Simulation summary

formula  case  method  remark  core-level C 1s binding-energy shift (relative to C bonded to H, N and C in gaseous pyridine) [eV]
F-terminated α-cristobalite SiO<sub>2</sub>(101) (4.9 F/nm²)  C atom (bonded to H, N and C; one of 2 alike) of intact adsorbed pyridine, coverage 0.61 per nm²  HSE06 ΔSCF on r2SCAN+rVV10 geometries  not checked against measurements  1.09